According to r²SCAN+rVV10 with HSE06 band edges, chromium at the germanium position (Cr_Ge) in cristobalite-like GeSe2 (I-42d, No. 122) (remark: this method missed its lab check) has a highest stable charge of 1 e and a lowest stable charge of -2 e.